Computed values

α-OSn [P4/nmm, no. 129], V_O-F_O associate, charge +1, atom: Sn with 2 O at 2.16 to 2.24 Å and 1 F at 2.43 Å, 2.2 Å from the defect by PBEsol ΔSCF on r2SCAN geometries (remark: such values missed their lab check, which had only other elements; less sure, as charge may have moved towards the hole) => ΔBE(Sn 3d) vs. defect-free bulk -0.12 eV
wurtzite OZn [P6_3mc, no. 186], Sn_Zn-Ag_Zn associate, charge +1, atom: Sn with 5 O at 1.97 to 2.11 Å, part of the defect by r2SCAN ΔSCF (remark: such values missed their lab check, which had only other elements) => Sn 3d core-level binding energy shift relative to substitutional Sn on the Zn site in charge state +2 -1.07 eV, Sn 3d initial-state CLS vs. Sn_Zn (q = +2) -1.15 eV, final-state relaxation contribution to the Sn 3d BE shift (reference: Sn on the Zn sublattice at charge +2) 0.08 eV